Calculated properties

| compound | system | method | remark | interatomic potential at 1.4 Å [eV] | interatomic potential at 1.5 Å [eV] | interatomic potential at 1.6 Å [eV] |
|---|---|---|---|---|---|---|
| single gas-phase pair of neutral F and Re atoms | state: lowest found, energy reference: free atoms | scalar-relativistic ωB97M-V | not checked against measurements; lacks spin-orbit coupling, which matters here | 3.159 | -0.645 | -2.746 |